First-principles data

According to PBEsol, CoCaNaH6 (space group #216) has a lowest optical phonon at the zone centre (negative if imaginary) of 191.1 cm⁻¹, a mean electronic relative permittivity of 4.204, a long-wavelength refractive index (mean over directions) of 2.050 and a birefringence (extraordinary less ordinary index) of 0.000.